Calculations on a (110) slab of chalcopyrite CdSiAs2 with r2SCAN yield an IP of 5.43 eV. With r²SCAN+rVV10, we obtain for a (0001) slab of Sb2SiTe4 [#166] an IP of 4.82 eV. Calculations on a (101) slab of N2O [#62] with r²SCAN+rVV10 yield an IP of 8.84 eV. With r2SCAN, we obtain for a (101) slab of Ca4ZnO5 [#12] an IP of 4.27 eV. With r²SCAN+rVV10, we obtain for a (001) slab of Ba3TaP3O [#62] an IP of 3.31 eV. With r2SCAN, we obtain for a (001) slab of CuAl3P2Se2 [#115] an IP of 6.09 eV. With r2SCAN, we obtain for a (100) slab of AcAs [#225] an IP of 3.69 eV. Experimentally, BaS (cubic, Fm-3m) has an ionisation energy of 4.9 eV (298 K, photoelectric threshold). Calculations on a (211) slab of BaS [#221] with r2SCAN yield an IP of 4.13 eV. With r2SCAN, we obtain for a (10-1) slab of two-layer pseudowollastonite (CaSiO3) [#15] an IP of 7.09 eV. With r²SCAN+rVV10, we obtain for the (10-10) surface of CaAl12O19 [P63/mmc] an IP of 5.79 eV. With r2SCAN, we obtain for the (010) surface of BeSiSbP [Cc] an IP of 5.22 eV. With r2SCAN, we obtain for a (11-1) slab of Al2Si2O7 [#15] an IP of 8.33 eV. With r2SCAN, we obtain for a (111) slab of Ca2TiO4 [#55] an IP of 4.79 eV. With r2SCAN, we obtain for the (01-12) surface of ScInO3 [R-3] an IP of 5.93 eV. Calculations on a (100) slab of Tl2GeS3 [#2] with r2SCAN yield an IP of 5.23 eV. Calculations on a (100) slab of Hg4BeS5 [#82] with r2SCAN yield an IP of 5.79 eV. With r2SCAN, we obtain for a (21-1) slab of Y2FeCrO6 [#14] an IP of 5.27 eV. Calculations on a (112) slab of LiClO4 [#63] with r²SCAN+rVV10 yield an IP of 8.27 eV. Calculations on the (30-1) surface of LaLu3S6 [P21/m] with r2SCAN yield an IP of 6.24 eV. With r2SCAN, we obtain for a (110) slab of Mg2GaPN4 [#31] an IP of 4.47 eV. With r2SCAN, we obtain for a (100) slab of orthorhombic Y2W3O12 an IP of 8.17 eV. With r2SCAN, we obtain for a (010) slab of mullite-type Al5O6(BO3) an IP of 7.48 eV. With r²SCAN+rVV10, we obtain for the (11-20) surface of β-Si3N4 [P63/m] an IP of 5.24 eV. With r2SCAN, we obtain for a (010) slab of wurtzite-stannite Cu2ZnGeS4 an IP of 5.06 eV. With r²SCAN+rVV10, we obtain for a (11-20) slab of Sr3(BO3)P [#194] an IP of 3.36 eV. Calculations on a (010) slab of SiSeS [#46] with r²SCAN+rVV10 yield an IP of 6.09 eV. With r2SCAN, we obtain for the (0001) surface of Li3BiS3 [R-3] an IP of 4.75 eV. With r2SCAN, we obtain for the (0001) surface of ilmenite-type MgGeO3 [R-3] an IP of 5.84 eV. Calculations on a (151) slab of Na4Ni3Sb2O10 [#12] with r²SCAN+U yield an IP of 4.68 eV. Calculations on a (100) slab of Sr3Ga4O9 [#2] with r2SCAN yield an IP of 5.33 eV. With r2SCAN, we obtain for a (110) slab of cubic antiperovskite Ca3SnO an IP of 1.87 eV. With r²SCAN+rVV10, we obtain for a (110) slab of zinc-blende BeTe an IP of 5.48 eV.